Calculated properties

[PBEsol] trigonal MgCd4Hg3S8 (P3m1, no. 156): energy of formation = -0.57 eV per atom
[HSEsol] TiNbN2 (I41/amd): calculated band gap = 0.00 eV
[r2SCAN] tetragonal K2LiNbO4 (I-4, no. 82): calculated band gap = 5.09 eV
[HSE06] rhombohedral Ag2TlBiCl6 (R3, no. 146), +2% equibiaxial strain in (0001): calculated band gap = 4.02 eV
[HSE06] tetragonal AgCuMgSnTe4 (I-4, no. 82), +1% uniaxial strain parallel to [001]: volume = 31.9 Å³ per atom
[TM] orthorhombic LuScB4 (Pmmm, no. 47): volume = 10.4 Å³ per atom
[PBEsol] NaSrAs (F-43m): birefringence (extraordinary less ordinary index) = 0.000
[r2SCAN] Nb10SnPb (C2/m), -0.75% uniaxial strain along [100]: longest distance from Nb to its first shell of neighbours = 3.535 Å, mean transverse strain = 0.264 %